Calculated properties

Within GGA-PBE, TiVO4 [I-4m2] is found to have an E_f of -2.7 eV per atom.
sphalerite (ZnS) (+2.4% uniaxial deformation along [111]) was studied in GGA-PBEsol, where its static dielectric constant ε0 equals 9. Experiment gives unstrained ZnS (sphalerite, F-43m) a static permittivity of 8.3 (at 10^12 Hz).
Within PET-MAD-S 1.6 (machine-learned potential), Cu2AuAl [F-43m] (in the Cu2AuSn lattice) is found to have a minimum optical phonon frequency ω_min at the Γ point (imaginary modes negative) of 47.30 cm-1.
Within GGA-PBEsol, Cu2InAlS4 [I-4] is found to have an E_f of -0.7 eV per atom.
Within GGA-PBEsol, SiGe3O8 [C2] (+2% uniaxial deformation along [010]) is found to have a volume of 15 Å3/atom.
Fe3Co2Ni7 [Amm2] was studied in GGA-PBEsol, where its volume equals 11 Å3/atom.
Within GFN1-xTB (tight binding), PbSi2N4 [P21/m] (remark: without LO-TO splitting) is found to have a highest Γ-point phonon frequency of 930 cm-1.
Within rev-vdW-DF2, ScMnSe3 [C2/m] is found to have a net magnetization of 0.0 μB/atom.